DFT results

Q: What does HSE give for a (010)-oriented surface of η-AuSn4 in Ccce (film thickness 11.7 Å)?
A: The work function Φ is 4.08 eV.

Task: estimate the PET-OMat-S+D3(BJ) (machine-learned potential) result for Cl substituting for S in Hf2TiSSe5 in P3m1 (1 in 4).
Answer: substitution energy E_sub -0.24 eV

Task: estimate the r²SCAN result for Y4Pt4GaSn in P4/m.
Answer: volume per atom 21.6 Å³/atom

Task: estimate the r²SCAN result for Fe3Co3Pt2Ni2 in P4mm.
Answer: volume per atom 12.1 Å³/atom

Task: estimate the r²SCAN result for a (010)-oriented surface of Zn3SeTe2 in Cc (film thickness 18.8 Å).
Answer: valence band maximum below the vacuum level 5.50 eV

Task: estimate the HSE result for Nb4WSi3 in I4/mcm.
Answer: calculated E_gap 0.00 eV

Task: estimate the MACE-MPA-0 (machine-learned potential) result for a neutral Cu interstitial in Ag6TaNbS8 in P-4m2 (relative to the pure elements, supercell of 32 atoms).
Answer: ΔEf 0.23 eV

Task: estimate the r²SCAN result for the (010) surface of Sr5CaO6 in C2/m (10.8 Å film).
Answer: γ_surf 1.26 J/m²

Task: estimate the PET-OMat-S (machine-learned potential) result for Ta3Ti2WRu6 in Imm2.
Answer: bulk modulus B 236 GPa

Q: What does r²SCAN give for a neutral Cr vacancy defect in Hf2WCr3 in R-3m (relative to the pure elements, supercell of 24 atoms)?
A: The ΔEf is 3.58 eV.

Q: What does TASK give for a (101)-oriented surface of Nb2Si in I4/mcm (film thickness 7.8 Å)?
A: The electronic DOS in a window of about ±0.2 eV centered on the Fermi energy is 0.684 states/eV per atom.

Task: estimate the r²SCAN result for a neutral Zn vacancy defect in ZrMoZn4 in F-43m (relative to the pure elements, supercell of 24 atoms).
Answer: ΔEf 2.06 eV

Q: What does GGA-PBEsol give for Ti substituting for Cr in a sheet of CrI3 (1 in 8)?
A: The net spin magnetisation per cell is 22 Bohr magnetons and the largest single-site spin moment (m_max) is 3.040 Bohr magnetons.

Task: estimate the v2-sregTM result for a (110) film of Sr2MgAu (about 8 Å thick (on the ordered crystal's own axes), with Ag for the outermost Au).
Answer: work function Φ 2.71 eV

Q: What does EAM (force field) give for MgPd5Ag4 in P4/mmm (remark: doubtful: it relaxed to a cell whose proportions differ from the given one's by over 8%)?
A: The min. optical phonon freq. at Γ (imag. as negative) is 49.40 1/cm.

Task: estimate the WC result for a (100)-oriented surface of TiAl6 in C2/m (film thickness 9.5 Å).
Answer: electronic DOS in a window of about ±0.2 eV centered on the Fermi energy 0.594 states/eV per atom

Q: What does HSE12s give for Ag4In4Te7Se in P1 (remark: doubtful: it includes the strain energy of another functional's geometry)?
A: The energy relative to the composition-weighted average of AgInTe2 and AgInSe2 in their P21 forms is 2.584 meV atom⁻¹.

Q: What does HSE give for a (110)-oriented surface of PdCuZnAl in P4mm (film thickness 10.7 Å)?
A: The work function Φ is 4.67 eV.

Task: estimate the HSE result for La2SnO5 in Pbam.
Answer: calculated widest DOS gap near the Fermi level EF 3.790 eV and calculated gap between the highest occupied and lowest unoccupied levels 3.790 eV

Task: estimate the LDA result for Na2SnI2Cl2 in Cmmm (remark: doubtful).
Answer: me* 0.38 m0

Task: estimate the r²SCAN result for substitutional Ru on the Cu site in Cu2ZnSnSe4 in I-42m (substituted fraction x = 1/8).
Answer: net spin magnetisation per cell 2.916 Bohr magnetons and largest single-site spin moment (m_max) 1.876 Bohr magnetons

Q: What does r²SCAN give for a (010)-oriented surface of CrRh5 in Cmmm (film thickness 16.8 Å)?
A: The work function Φ is 4.92 eV.

Q: What does MS-B86bl give for CdHg3ZnSe5 in Imm2?
A: The calculated gap between the highest occupied and lowest unoccupied levels is 0.000 eV.

Task: estimate the LAK result for NbSnTe2SSe in Pm.
Answer: electronic DOS in a window of about ±0.4 eV centered on the Fermi energy 0.311 states/eV per atom